DFT-r2SCAN run on TiNb2Cu (space group P4/nmm) finished: electron-phonon resistivity at 300 K = 48.5 micro-ohm cm
DFT-r2SCAN run on ThVN3 (space group R3c, rhombohedral), (12-32) slab finished: specific surface energy = 1.47 J/m^2
DFT-r2SCAN run on SrAs2O6 (space group P-31m, trigonal) finished: high-frequency dielectric constant ε_∞ (r2SCAN) = 3.26
DFT-r2SCAN run on monoclinic Gd2MoO6 (remark: without LO-TO splitting) finished: highest-frequency Γ mode without LO–TO splitting = 867 cm⁻¹
DFT-r2SCAN run on TiNbN2 (space group P4/mmm, tetragonal) finished: ω_max(Γ) without LO-TO splitting = 534 cm⁻¹, lowest optical phonon frequency = 172 cm⁻¹, root mean square phonon frequency ω_rms = 355 cm⁻¹
DFT-r2SCAN run on BaCeN2 (space group P6_3/mmc, hexagonal) finished: calculated density = 6.88 g/cm^3, energy relative to the most stable decomposition products = -92 meV per atom, atomization energy per atom = 5.17 eV atom⁻¹
DFT-HSE06 run on Ag2AlBSe4 (space group I-4, tetragonal) finished: calculated band gap E_g = 2.38 eV
r2SCAN+rVV10 run on γ-GeSe, (10-10) slab finished: specific surface energy = 0.41 J/m^2
DFT-HSE06 run on SrCaSn2O6 (space group R-3, rhombohedral) finished: atomic volume = 14.0 Å^3/atom
r2SCAN+rVV10 run on Cs2TlAsTe3 (space group P2_13, cubic) finished: E_f = -0.71 eV atom⁻¹
DFT-r2SCAN run on YbCuZn2 (space group Cmcm, orthorhombic) finished: incompressibility = 73 GPa
DFT-HSE06 run on MgBeMn2Ga3AlMo3O16 (space group P3m1, trigonal) finished: net magnetization = 0.00 μB per atom